Computed values

[PBEsol + Boltzmann transport with a constant mean free path] ZrCuGe (Pnma), r2SCAN-relaxed structure, b < a < c (remark: the same calculation in r2SCAN missed its lab check): low-field ordinary Hall constant at 295 K for a field applied along the a direction (positive if hole-like) = 3.81 ×10⁻¹⁰ m³/C, ordinary low-field Hall coefficient R_H for B ∥ b at 295 K (negative for electrons) = 3.44 ×10⁻¹⁰ m³/C, low-field ordinary R_H (295 K, H ∥ c) = 1.09 ×10⁻¹⁰ m³/C, ordinary Hall effect (OHE) coefficient averaged over orientations at 295 K (weak field, negative for electrons) = 2.78 ×10⁻¹⁰ m³/C
[RPBE//rev-vdW-DF2] cyclic CH2CH2CH2CHCH2CH2CHCH adsorbed on the Ir(111) surface (remark: the same calculation in rev-vdW-DF2 missed its lab check): formation energy referenced to gas-phase CH4 and H2 = 8.97 eV
[rev-vdW-DF2] (0001)-oriented β-Si3N4 with 6.0 NH2 and 6.0 NH surface species per nm², band of the symmetric N-H stretch of NH2 bonded to Mo (one mode per cell) at the reacting site after the step N-MoCl4* + NH3 → N-MoCl3(NH2)* + HCl (earlier: MoCl5 binds at N-H and loses Cl as HCl; one surface proton had also moved), supercell cross-section 1.5 nm² (remark: not checked against measurements; the product may have lower forms): out-of-plane IR intensity per cell = 3.2 km/mol
[optB88-vdW//rev-vdW-DF2] CH3C(O)CC(CH2)O/Mo(110) (remark: the same calculation in rev-vdW-DF2 missed its lab check): E_f [CH4(g)/H2O(g)/H2(g) reference] = 2.81 eV